First-principles data

Within N12, CuSc₂AsS₂ in I4̄m2 (remark: doubtful) is found to have an εs of 12.5. LuScGe2O7 in C2 was studied in r²SCAN, where its εs equals 11.0. BeZn₃S₄ in P4̄3m (+1.6% uniaxial strain along [001], other dimensions held) was studied in PBEsol, where its εs equals 8.8. MgSnBr₆ in R3̄ (+3% biaxial strain in the (0001) plane, other dimensions held) was studied in PBEsol (remark: doubtful), where its εs equals 13.2. Within r²SCAN, cesium hexafluoroaurate(V) in R3̄ (-1% biaxial strain in the (10-10) plane) is found to have an εs of 4.3. gallium orthoniobate in C2/m was studied in PBEsol, where its εs equals 15.8. KBaP in F4̄3m was studied in r2SCAN+D3(BJ), where its εs equals 9.7. Within PBEsol, MgCd2SeSTe in Cm (remark: doubtful) is found to have an εs of 9.7.